DFT results

* Ag2SbCl8 (space group C2/m): r2SCAN+rVV10 C_abs/V of a small sphere in water (400–700 nm) 15 μm²/μm³, C_abs/V of a small sphere in water (700–1350 nm) 6.3 μm²/μm³
* RhNiCa₂N₂ (space group Pmmm, orthorhombic): r²SCAN C_abs/V of a small sphere in water (400–700 nm) 31 μm²/μm³, C_abs/V of a small sphere in water (700–1350 nm) 6.5 μm²/μm³
* Zr3Ni7As4 (space group C2/m): r²SCAN C_abs/V of a small sphere in water (400–700 nm) 13 μm²/μm³, C_abs/V of a small sphere in water (700–1350 nm) 4.6 μm²/μm³
* Zn₂IrBaGe (space group P4/mmm, tetragonal): r²SCAN C_abs/V of a small sphere in water (400–700 nm) 11 μm²/μm³, C_abs/V of a small sphere in water (700–1350 nm) 5.4 μm²/μm³
* NiRh5Zn6 (space group Immm): r²SCAN C_abs/V of a small sphere in water (400–700 nm) 19 μm²/μm³, C_abs/V of a small sphere in water (700–1350 nm) 7.5 μm²/μm³
* In₄Ag₄Ca₃ (space group Immm, orthorhombic): r²SCAN C_abs/V of a small sphere in water (400–700 nm) 19 μm²/μm³, C_abs/V of a small sphere in water (700–1350 nm) 5.7 μm²/μm³
* SnAu₅Ag₆ (space group Immm, orthorhombic): r²SCAN C_abs/V of a small sphere in water (400–700 nm) 27 μm²/μm³, C_abs/V of a small sphere in water (700–1350 nm) 1.9 μm²/μm³
* MgNiGe (space group I4/mmm): r²SCAN C_abs/V of a small sphere in water (400–700 nm) 23 μm²/μm³, C_abs/V of a small sphere in water (700–1350 nm) 6.6 μm²/μm³